Computed values

| crystal | space group | case | functional | remark | result |
|---|---|---|---|---|---|
| ordered In₀.₇₅Ga₀.₂₅Se | No. 6 | free-standing 2D crystal, 1L | LDA | doubtful | ionization energy 5.96 eV |
| Ag₄Al₃ | No. 160 | (112̄0) face, 5.8 Å slab | HSE06 | doubtful | average DOS within approximately ±0.2 eV of the Fermi level 0.198 states/eV per atom |
| Hf₂Zr₄CoIn₂ | No. 38 | - | PET-OMat-S (machine-learned potential) | - | isotropic shear modulus μ (Hill approximation) 45.71 GPa; E_VRH 118.5 GPa; highest zone-center phonon frequency of the computed cell 208.7 cm-1; ΔH_mix relative to Zr₆CoIn₂ (P6̄2m) and Hf₆CoIn₂ (P6̄2m) 11.82 meV/atom; νH 0.296; vL (polycrystal) 4.246 km/s |
| CsCl-type CoSi | Pm-3m | Nb substituting for Co, 1 in 16 | MACE-MPA-0 (machine-learned potential) | - | substitution energy 1.12 eV |
| B2 RuSi | - | Mn_Ru, substituted fraction x = 1/16 | HSE06 | - | average DOS within approximately ±0.4 eV of the Fermi level 0.101 states/eV per atom |
| Fe2Co3Ni2 | C2/m | - | r²SCAN | - | ΔEf -0.05 eV atom⁻¹ |
| Li₃TaSSe₃ | No. 160 | As_Se, substituted fraction x = 1/12 | HSE06 | - | substitution energy 2.75 eV |
| La₆Bi₂AsTe₃ | No. 2 | Ge_Bi, substituted fraction x = 1/6 | HSE06 | - | substitution energy 0.19 eV |
| Mg3Y3CuZnGa | P3 | neutral Ga interstitial, 27-atom cell, from the pure elements | WC | doubtful: it includes the strain energy of another functional's geometry | defect formation enthalpy ΔHf 0.18 eV |
| Ba2SrFeO6 | I4/m | S substituting for O (site 1 of 2), 1 in 24 | PBEsol | - | average DOS within approximately ±0.4 eV of the Fermi level 0.527 states/eV per atom; DOS spin polarization near EF -44.28 %; net spin magnetisation per cell 16 Bohr magnetons; highest spin magnetic moment among all atomic sites 2.243 Bohr magnetons |
| IrRh₈ | No. 139 | - | PET-OMAD-S (machine-learned potential) | without LO-TO splitting | highest phonon wavenumber at q = 0 (without LO–TO splitting) 228 cm-1 |
| 3R-InCuO2 | - | erbium dopant on an indium site, substitution level 1/7 | SevenNet-l3i5 (machine-learned potential) | - | substitution energy -5.01 eV |